Calculated properties

According to r2SCAN+D3(BJ), a 2D sheet of Sb3AsSe6 (space group No. 11) (1 layer) has a hole eff. mass (directional harmonic avg.) of 1.299 mₑ.